Calculated properties

Compound; Space group; Method; Remark; Net moment [μB/atom]
Ag1 Cr1 O4; No. 2; r²SCAN+U; -; 0.00
Ag2 Br4 Cd1; No. 121; r²SCAN+rVV10; -; 0.00
Ga12 Ir1 Sc4; No. 229; DFT (r2SCAN); -; 0.00
Na2CuP; Cmcm; r²SCAN+rVV10; -; 0.00
Co1 In2; No. 70; DFT-PBEsol; -; 0.00
Se1 Ta1; No. 166; r²SCAN+rVV10; -; 0.00
Si1 Tc2; No. 11; DFT (r2SCAN); -; 0.00
Cu4 O3; No. 141; DFT (r2SCAN); -; 0.00
Ba1 Ca1 Te4; No. 97; DFT (r2SCAN); -; 0.00
CaTi(BO3)2; R-3; DFT (r2SCAN); -; 0.00
Ge2 Mn1; No. 140; DFT (r2SCAN); -; 0.00
Ni4 O5 Zn1; No. 12; DFT (r2SCAN); -; 0.00
O1 P1 Y1 Zn1; No. 166; hybrid DFT (HSE06); -; 0.00
H4 Nb5; No. 87; DFT (r2SCAN); -; 0.00
TaCo3; R-3m; DFT (r2SCAN); -; 0.47
Al2 O6 Sr3; No. 14; DFT (r2SCAN); -; 0.00
C1 Cr3 Ge1; No. 63; DFT (r2SCAN); -; 0.00
Mn2Co3Si; Cmmm; DFT (r2SCAN); -; 1.52
Ti3GeC; Cmcm; DFT (r2SCAN); -; 0.00
As2 Ba1 Mg1 Sr1; No. 36; r²SCAN+rVV10; -; 0.00
C2H6PONSCl2; No. 2; r²SCAN+rVV10; -; 0.00
In1 Sc1 Te3; No. 156; optB86b-vdW; -; 0.00
Ag2 B1 Ga1 S4; No. 82; DFT (r2SCAN); -; 0.00
Cd1 Cu6 O8; No. 225; DFT (r2SCAN); the magnetic order is undecided; 0.12